{"compound": "thermal ALD of HfSi on Si-terminated HfSi(210) (axes b < c < a) from Hf(CH3O)(MeCp)2(CH3), then Si3H8", "system": "doses: 10 Pa for 2 s then 100 Pa for 10 s, with 5 s purges", "method": "a mean-field microkinetic model on r2SCAN+rVV10//rev-vdW-DF2 (worse than guessing on published processes)", "remark": "this model missed its lab check; the model has no sink for the precursor's carbon, so any that stays limits growth; no growth of HfSi, with solid C favoured; that may be false, as this functional puts deposition too far uphill", "net Hf atom uptake per ALD cycle at 100 °C [atoms/nm²]": 0.00, "net Si atom uptake per ALD cycle at 100 °C [atoms/nm²]": 0.00}
{"compound": "hydroxyl-terminated wurtzite ZnO(0001) with bridging OH at a surface density of 5.6 nm⁻²", "system": "O atom (in ClHOSn; bonded to H and Sn, and to Zn of the surface; donating an H bond to O) of the adsorbed product of the step O-SnCl3* + H2O → O-SnCl2(OH)* + HCl (earlier: SnCl4 binds at O-H and loses Cl as HCl), coverage 0.92 per nm²", "method": "r2SCAN on r2SCAN+rVV10 geometries", "remark": "the slab has an unscreened polarization field; the product may have lower forms", "Bader charge on O in the ground state [e]": -1.31, "Bader atomic charge q(O) in the core-hole final state, hole charge counted [e]": -0.83, "Bader electrons gained by the adsorbate upon core-hole creation (overestimates the charge transfer)": 0.31}
{"compound": "H/Si(110) surface, H-covered everywhere but the reaction site", "system": "reaction SiH2Cl2(g) → SiH2Cl* + Cl* (dissociative adsorption) at two top atoms that face each other across a trough (bare Si and bare Si), 1.25 nm² cell", "method": "transition-state theory on r2SCAN+rVV10", "remark": "this method missed its lab check on barriers; a lower path may exist", "log10 of the surface reaction rate constant in s⁻¹, starting from the adsorbed state, at 800 °C": 9.8}
{"compound": "rutile TiO2, clean (110) surface", "system": "ordered monolayer of the carboxylic acid C12H24O2 (R-COOH → RCOO* + H*, R = undecyl, H* on a surface anion), 5.23 molecules per nm², 2 per cell", "method": "BEEF-vdW on rev-vdW-DF2 geometries", "remark": "this kind of calculation missed its lab check; sensitive to the slab's thickness; such changes were mostly too negative; not every molecule is bonded to the surface; protons moved, so the layer isn't quite the equation's product", "work function shift relative to the uncoated surface, from the vacuum potential step in the absence of band bending [eV]": -1.96}
{"compound": "Co(iPr-amd)2 adsorbed on Si-terminated CoSi2(111) precovered with 4.0 CH3 per nm²", "system": "1.49 nm² cell, iPr-amd: N,N'-diisopropylacetamidinate", "method": "rev-vdW-DF2", "Co–C bond length in the adsorbate [Å]": 2.37, "maximum C–C bond distance in the adsorbate [Å]": 1.53, "max. Co-N bond length (adsorbate) [Å]": 1.91, "max. C-N bond length (adsorbate) [Å]": 1.46}
{"compound": "lanthanum- and scandium-doped Pca2_1 ZrO2 with the two dopants on 3.12% and 3.12% of the cation sites respectively and 1.56% of the O sites vacant for charge compensation", "system": "stress-free, one quasi-random Zr30LaScO63 cell, uniform polarization reversal with the polar and spacer layers swapping roles", "method": "r2SCAN+rVV10", "remark": "this method missed its lab check; real films switch at far lower fields", "intrinsic coercive field from the maximum slope of the switching path, forward [MV/cm]": 8.4, "E_c (intrinsic, max. path slope, backward) [MV/cm]": 7.3}
{"compound": "the gas-phase ligand exchange Sn(N(CH3)2)4 + Zn(C2H5)2 → Sn(N(CH3)2)3(C2H5) + Zn(N(CH3)2)(C2H5)", "method": "ωB97M-V//ωB97X-D3(BJ)", "Eckart κ(T) for the highest transition state at T = 100 °C": 1, "Eckart κ(T) for the highest transition state at T = 200 °C": 1, "Eckart κ(T) for the highest transition state at T = 300 °C": 1, "Eckart κ(T) for the highest transition state at T = 400 °C": 1}
{"compound": "CH3CHOH adsorbed on Rh(111) precovered with 1.9 (Cp) per nm²", "system": "1.57 nm² cell", "method": "r2SCAN+rVV10//rev-vdW-DF2", "remark": "the same calculation in rev-vdW-DF2 missed its lab check on clean surfaces; the slab's lower magnetic state isn't used", "formation energy (gas-phase references: CH4, H2O, H2) [eV]": 1.45}
{"compound": "Si0.5Ge0.5(100) with Si–OH and Ge–H on every dimer, alternating between the two sides of the row", "system": "etch step (*GeH)(*Si)2Si(OH) + HCl(g) → (*GeH)(*Si)2SiCl + H2O(g) (HCl replacing OH), at the Si that starts bonded to O at 1.66, Si at 2.35, Si at 2.36 and Ge at 2.47 Å, whose 1.66 Å bond breaks, 1.22 nm² cell", "method": "RPBE//r2SCAN+rVV10", "remark": "r2SCAN+rVV10 missed its lab check on barriers; one random arrangement of the alloy", "activation barrier relative to the adsorbed reactants [eV]": 0.90, "E(TS) − E(separated reactants) [eV]": 0.77, "transition-state energy relative to the adsorbed products [eV]": 0.90}
{"compound": "pristine (0001) facet of Co", "system": "ordered monolayer of the thiol C12H26S (R-SH → RS* + ½ H2, R = dodecyl)", "method": "BEEF-vdW on rev-vdW-DF2 geometries", "remark": "this kind of calculation missed its lab check", "molecular areal density of lowest energy per molecule (candidates 3.81, 4.76 and 5.44) [molecules/nm²]": 5.44}
{"compound": "monoclinic ZrO2", "space_group": "P21/c", "system": "Rh on Zr's site, charge +2, spin 3/2, about C1 symmetry, nucleus: Zr with 7 O at 2.03 to 2.29 Å, 3.8 Å from the atom with the most spin", "method": "hybrid DFT (HSE06)", "remark": "hardly checked against measurements for such a metal; a lower, rearranged state exists; the isotropic part lacks core polarization", "axial hyperfine parameter b of ⁹¹Zr (defined by A∥ = a + 2b) [MHz]": 0.33}
{"compound": "amorphous In-Ga mixed oxide with a molar In-to-Ga ratio of 1:2", "system": "O atom (of a hydroxyl; neighbours Ga at 1.96 Å (which has 5 O), In at 2.17 Å (6 O), In at 2.64 Å (7 O); H at 1.000 Å; 1.0 Å from the defect) at an O vacancy holding two H (charge +2; as one H on metal and a hydroxyl; the missing O was bonded to 1 In and 2 Ga; nearest metals Ga at 1.9 Å, In at 2.2 Å, Ga at 2.5 Å, Ga at 2.8 Å and Ga at 3.6 Å)", "method": "LAK on r2SCAN geometries", "remark": "such values missed their lab check; a learned potential made the glass", "electric quadrupole coupling constant C_Q of the O-17 nucleus [MHz]": 4.60, "quadrupolar asymmetry": 0.85}
{"compound": "cubic Y2O3", "space_group": "Ia-3", "system": "Hf on Y's site next to Si on Y's site, charge 0, on the Y site with 6 O at 2.25 to 2.33 Å, atom: O with 1 Hf at 2.05 Å and 2 Y at 2.17 to 2.19 Å, 2.1 Å from the defect", "method": "DFT (r2SCAN)", "ground-state Bader charge of O [e]": -1.38, "shift in the QTAIM atomic charge of O from its value in the defect-free crystal [e]": 0.09}
{"compound": "the aqueous cleavage of the Ge-Si bond of GeH2(SiH3)-SiH3 (a cluster model of SiGe) by HF", "system": "no further explicit waters, etchant at 1 mol/L, direct path with no adduct", "method": "LC-ωPBE-D3(BJ)/SMD//B3LYP-D4", "remark": "this method missed its lab check", "free energy of the pre-reaction complex with respect to the isolated reactants at 25 °C [kJ/mol]": 23.2, "Gibbs free energy of the transition state (Ge–F formation, Ge–Si cleavage and H transfer) relative to the separated reactants at 25 °C [kJ/mol]": 200.2, "Gibbs free energy of the product complex relative to the separated reactants at 25 °C [kJ/mol]": -2.8}
{"compound": "amorphous In-Zn mixed oxide with a molar In-to-Zn ratio of 1:2", "system": "O atom (of those within 4 Å) whose 1s level changes most at an O vacancy (charge +2)", "method": "r2SCAN with half a core hole", "remark": "such values missed their lab check; a learned potential made the glass; some sites aren't minima in HSE06; some sites include a lasting rearrangement of the glass", "⟨ΔE_centroid⟩ (O K-edge XAS, same atom with defect minus without, mean over 31 sites) [eV]": -0.20, "lowest value over 31 sites of the oxygen K-edge X-ray absorption centroid shift, referenced to the same atom without the defect [eV]": -0.63, "first-moment (centroid) shift ΔE of the O K-edge absorption versus the same atom in the defect-free host, highest of 31 sites [eV]": 0.17, "1σ dispersion of the change in X-ray absorption centroid position at the oxygen K edge over 31 sites [eV]": 0.21, "average shift in the center of gravity of the O K-edge absorption relative to the same atom without the defect (3 sites with 2 In and 1 Zn nearest neighbors) [eV]": -0.08, "average shift in the center of gravity of the O K-edge absorption relative to the same atom without the defect (8 sites with 2 In and 2 Zn nearest neighbors) [eV]": -0.17}
{"compound": "CoCl2(10-14) with one added CoCl2 unit", "system": "reaction Co* + N2H4(g) → Co(N2H4)* at the added Co atom (originally bonded to 4 Cl), 1.49 nm² cell", "method": "r2SCAN+rVV10", "remark": "not checked against measurements", "ligand uptake energy (negative = exothermic) [eV]": -2.14}
{"compound": "aqueous-phase reaction between HCl and Sn(OH)(CH3)2(OSn(OH)2(CH3)) producing SnCl(OH)(CH3)2 and Sn(OH)3(CH3)", "system": "undissociated molecules at 1 mol/L in pure water, no explicit solvent", "method": "r2SCAN-D4/SMD//B3LYP-D4", "remark": "checked against only a few measurements", "Δ_rG(25 °C) [kJ/mol]": -76.8}
{"compound": "pristine molybdenum (110) substrate", "system": "C atom (bonded to O and 2 C, and to Mo of the surface; C-O 1.40 Å, C-C 1.46 to 1.51 Å, C-surface Mo 2.22 Å; one of 2 alike) of intact adsorbed Ru(acac)3, coverage 0.65 per nm²", "method": "r2SCAN ΔSCF on r2SCAN+rVV10 geometries", "remark": "not checked against measurements; partly dissociated, with a bond stretched by over 18%; at best metastable, as a reacted form is lower", "E_B(C 1s) + Φ(adsorbate-free surface) − E_B(C 1s of C bonded to 4 H in gas-phase CH4) [eV]": -1.00, "initial-state C 1s binding energy shift (vs. C bound to 4 H in gaseous CH4, work function of the adsorbate-free surface added) [eV]": 3.27, "final-state (FS) term of the C 1s CLS (ref. C bound to 4 H in CH4 gas, adsorbate-free surface WF added) [eV]": -4.27}
{"compound": "amorphous In-Zn mixed oxide with a molar In-to-Zn ratio of 1:3", "system": "O atom (bonded to 1 In and 3 Zn; to 4 Zn without the defect; 2.59 Å from the defect) at two interstitial H from a split H2 (charge 0; as one H on metal and a hydroxyl; the metals nearest to either H are Zn at 1.6 Å, Zn at 1.7 Å, Zn at 2.5 Å, Zn at 2.5 Å and In at 2.7 Å)", "method": "HSE06 on r2SCAN geometries", "remark": "such values missed their lab check; a learned potential made the glass; includes a lasting rearrangement of the glass", "electric quadrupole coupling constant C_Q of the O-17 nucleus [MHz]": 3.06}
{"compound": "near-interface Al-O bond in amorphous Al2O3 on 1L MoS2", "system": "2.1 Å into the amorphous Al2O3 from interface 1, total charge 0, reaction: Al-O + H2 → Al-H + H-O", "method": "r2SCAN+rVV10", "remark": "one path at one site in one model; may include a change elsewhere in the stack; the end differs between HSE06 and r2SCAN; not checked against measurements", "reverse reaction barrier [eV]": 0.45, "energy change of the reaction (products minus reactants) [eV]": 1.31}
{"compound": "rutile germanium dioxide", "space_group": "P42/mnm", "system": "vanadium replacing Ge, charge -1, spin 1, about D2h symmetry, nucleus: Ge with 6 O at 1.84 to 1.93 Å, 2.87 Å from the atom with the most spin, mean of 2 alike", "method": "r2SCAN on HSE06 geometries", "remark": "the isotropic part lacks core polarization", "isotropic hyperfine coupling A_iso of the ⁷³Ge nucleus [MHz]": -17.7, "b(⁷³Ge) (hyperfine tensor with A∥ = a + 2b) [MHz]": -0.14}
{"compound": "RuAl(110) with 4.0 Cl per nm² on its terrace", "system": "etch step *RuCl3 + *Cl → RuCl4(g) (the Ru is an adatom, and takes Cl from the terrace), 1.00 nm² cell", "method": "RPBE//r2SCAN+rVV10", "remark": "not checked against measurements; a structure isn't fully relaxed; its electronic state is in doubt; r2SCAN+rVV10's magnetism here may be an artefact; the open-shell product is less sure", "effective barrier including desorption, defined as the largest rise from any state to a later state [eV]": 3.73}
{"compound": "rutile tin dioxide", "system": "nearest-neighbor N_O–Al_Sn pair, charge -1, spin 1/2, about C2v symmetry, nucleus: O with 3 Sn at 2.05 to 2.07 Å, 3.22 Å from the atom with the most spin, mean of 2 alike", "method": "hybrid DFT (HSE06)", "smallest-magnitude principal value of the ¹⁷O hyperfine tensor [MHz]": 2.23, "intermediate-magnitude principal value of the ¹⁷O hyperfine tensor [MHz]": 2.36, "¹⁷O A-tensor eigenvalue of largest magnitude [MHz]": 3.25, "core contribution to the ¹⁷O Fermi contact term [MHz]": -0.39}
{"compound": "gaseous Pt(CO)3(NMe3)", "system": "name: tricarbonyl(trimethylamine)platinum", "method": "ωB97M-V//ωB97X-D3(BJ)", "remark": "not checked against measurements", "first vertical ionization energy [eV]": 7.95, "adiabatic ionization potential [eV]": 7.19, "adiabatic electron affinity (anion is a weakly bound complex of fragments) [eV]": 0.94, "VDE of the anionic complex of weakly interacting fragments [eV]": 1.38}